DFT-HSE06 gives CaSnN₂O₈ (No. 12) a calculated Eg (direct) of 4.722 eV.
DFT-HSE06 gives RbYS₂ (No. 160) a calculated Eg (direct) of 4.089 eV.
DFT-HSE06 gives MgScNO (P4/mmm) (at 10 GPa) a calculated Eg (direct) of 1.899 eV.
DD-r²SCANH predicts that rocksalt magnesium selenide (+2.4% uniaxial strain along [001]) has a calculated Eg (direct) of 4.134 eV. In experiments on unstrained MgSe (zinc blende, F-43m), the band gap is 4.05 eV (300 K).